Calculated properties

Q: What does phonons alone in r2SCAN, at 300 K give for NaCl-type yttrium arsenide?
A: The electron MFP at 300 K (r²SCAN, incl. SOC correction if any) is 30.5 nm and the intrinsic (phonon-limited) resistivity ρ at 300 K is 35.57 uOhm cm.

Task: estimate the phonons alone in r2SCAN, at 300 K result for orthorhombic BaIn2 (space group No. 74).
Answer: electron MFP at 300 K (r²SCAN, incl. SOC correction if any) 14.4 nm and phonon-limited electrical resistivity at 300 K (r2SCAN, including any spin-orbit correction) 44.89 uOhm cm

Task: estimate the the Boltzmann equation for a metal (on r2SCAN's electron-phonon coupling, with PBEsol's spin-orbit correction) result for Hf2Ge3Si (space group Pmma).
Answer: electron MFP at 300 K (r²SCAN, incl. SOC correction if any) 10.6 nm, phonon-limited electrical resistivity at 300 K (r2SCAN, including any spin-orbit correction) 22.71 uOhm cm, r2SCAN resistivity of a square wire of width 8 nm at 300 K, including any spin-orbit correction 36.5 uOhm cm, electron Drude lifetime τD at T = 300 K from r2SCAN, with spin–orbit correction if any 14.2 fs, resistivity anisotropy ρ_max/ρ_min 3.87 and ρph(300 K) along the most conductive axis 16.66 uOhm cm

Q: What does phonons alone in r2SCAN, at 300 K give for Y5In2O2 (space group Imma)?
A: The electron MFP at 300 K (r²SCAN, incl. SOC correction if any) is 3.7 nm and the intrinsic (phonon-limited) resistivity ρ at 300 K is 110.86 uOhm cm.

Task: estimate the the Boltzmann equation for a metal (on r2SCAN's electron-phonon coupling, with PBEsol's spin-orbit correction) result for cubic TiW7 (space group No. 229).
Answer: electron MFP at 300 K (r²SCAN, incl. SOC correction if any) 23.5 nm, intrinsic (phonon-limited) resistivity ρ at 300 K 6.74 uOhm cm, r2SCAN resistivity of a square wire of width 8 nm at 300 K, including any spin-orbit correction 27.2 uOhm cm, electron Drude lifetime τD at T = 300 K from r2SCAN, with spin–orbit correction if any 26.2 fs, resistivity anisotropy ρ_max/ρ_min (r2SCAN, with any spin-orbit correction) 1.00 and lowest principal value of ρe-ph at 300 K from r2SCAN with any correction for spin-orbit interaction 6.74 uOhm cm

Task: estimate the phonons alone in r2SCAN, at 300 K result for tetragonal ZrIn (space group No. 123).
Answer: electron MFP at 300 K (r²SCAN, incl. SOC correction if any) 8.8 nm and phonon-limited electrical resistivity at 300 K (r2SCAN, including any spin-orbit correction) 14.90 uOhm cm

Task: estimate the phonons alone in r2SCAN, at 300 K result for trigonal Ho3Cu2Ga4 (space group No. 156).
Answer: electron MFP at 300 K (r²SCAN, incl. SOC correction if any) 6.8 nm and phonon-limited electrical resistivity at 300 K (r2SCAN, including any spin-orbit correction) 56.36 uOhm cm

Q: What does the Boltzmann equation for a metal (on r2SCAN's electron-phonon coupling, with PBEsol's spin-orbit correction) give for tetragonal YPt3Ge (space group No. 99)?
A: The electron MFP at 300 K (r²SCAN, incl. SOC correction if any) is 7.4 nm, the intrinsic (phonon-limited) resistivity ρ at 300 K is 22.13 uOhm cm, the r2SCAN resistivity of a square wire of width 8 nm at 300 K, including any spin-orbit correction is 25.6 uOhm cm, the electron Drude lifetime τD at T = 300 K from r2SCAN, with spin–orbit correction if any is 11.0 fs, the resistivity anisotropy ρ_max/ρ_min (r2SCAN, with any spin-orbit correction) is 1.75 and the lowest principal value of ρe-ph at 300 K from r2SCAN with any correction for spin-orbit interaction is 15.79 uOhm cm.

Q: What does phonons alone in r2SCAN, at 300 K give for ScBC (space group P63/mmc)?
A: The electron MFP at 300 K (r²SCAN, incl. SOC correction if any) is 31.1 nm and the phonon-limited electrical resistivity at 300 K (r2SCAN, including any spin-orbit correction) is 6.45 uOhm cm.

Task: estimate the the Boltzmann equation for a metal (on r2SCAN's electron-phonon coupling, with PBEsol's spin-orbit correction) result for monoclinic Sc6Bi5Te (space group No. 12).
Answer: electron MFP at 300 K (r²SCAN, incl. SOC correction if any) 12.5 nm, phonon-limited electrical resistivity at 300 K (r2SCAN, including any spin-orbit correction) 26.06 uOhm cm, r2SCAN resistivity of a square wire of width 8 nm at 300 K, including any spin-orbit correction 66.0 uOhm cm, Drude relaxation time at 300 K 22.5 fs, resistivity anisotropy ρ_max/ρ_min (r2SCAN, with any spin-orbit correction) 1.05 and lowest principal value of ρe-ph at 300 K from r2SCAN with any correction for spin-orbit interaction 25.36 uOhm cm

Q: What does phonons alone in r2SCAN, at 300 K give for orthorhombic Sc3AlB4 (space group No. 47)?
A: The electron MFP at 300 K (r²SCAN, incl. SOC correction if any) is 12.3 nm and the intrinsic (phonon-limited) resistivity ρ at 300 K is 16.02 uOhm cm.

Task: estimate the the Boltzmann equation for a metal (on r2SCAN's electron-phonon coupling, with PBEsol's spin-orbit correction) result for NbTe3 (space group Cmcm).
Answer: electron MFP at 300 K (r²SCAN, incl. SOC correction if any) 4.4 nm, phonon-limited electrical resistivity at 300 K (r2SCAN, including any spin-orbit correction) 67.05 uOhm cm, r2SCAN resistivity of a square wire of width 8 nm at 300 K, including any spin-orbit correction 38.3 uOhm cm, electron Drude lifetime τD at T = 300 K from r2SCAN, with spin–orbit correction if any 9.1 fs, resistivity anisotropy ρ_max/ρ_min 13.74 and ρph(300 K) along the most conductive axis 31.13 uOhm cm

Q: What does the Boltzmann equation for a metal (on r2SCAN's electron-phonon coupling, with PBEsol's spin-orbit correction) give for rhombohedral Si5Te6 (space group No. 166)?
A: The electron MFP at 300 K (r²SCAN, incl. SOC correction if any) is 6.9 nm, the phonon-limited electrical resistivity at 300 K (r2SCAN, including any spin-orbit correction) is 58.15 uOhm cm, the r2SCAN resistivity of a square wire of width 8 nm at 300 K, including any spin-orbit correction is 68.8 uOhm cm, the electron Drude lifetime τD at T = 300 K from r2SCAN, with spin–orbit correction if any is 10.8 fs, the resistivity anisotropy ρ_max/ρ_min is 4.41 and the ρph(300 K) along the most conductive axis is 43.16 uOhm cm.

Task: estimate the phonons alone in r2SCAN, at 300 K result for Sr3ZnIn (space group Cmcm).
Answer: electron MFP at 300 K (r²SCAN, incl. SOC correction if any) 5.0 nm and intrinsic (phonon-limited) resistivity ρ at 300 K 70.62 uOhm cm

Q: What does the Boltzmann equation for a metal (on r2SCAN's electron-phonon coupling, with PBEsol's spin-orbit correction) give for Sc2Pt (space group Pnma)?
A: The electron MFP at 300 K (r²SCAN, incl. SOC correction if any) is 1.6 nm, the phonon-limited electrical resistivity at 300 K (r2SCAN, including any spin-orbit correction) is 181.08 uOhm cm, the r2SCAN resistivity of a square wire of width 8 nm at 300 K, including any spin-orbit correction is 148.9 uOhm cm, the Drude relaxation time at 300 K is 8.3 fs, the resistivity anisotropy ρ_max/ρ_min (r2SCAN, with any spin-orbit correction) is 2.24 and the lowest principal value of ρe-ph at 300 K from r2SCAN with any correction for spin-orbit interaction is 132.34 uOhm cm.

Task: estimate the phonons alone in r2SCAN, at 300 K result for orthorhombic Zr4N (space group No. 64).
Answer: electron MFP at 300 K (r²SCAN, incl. SOC correction if any) 5.8 nm and intrinsic (phonon-limited) resistivity ρ at 300 K 52.21 uOhm cm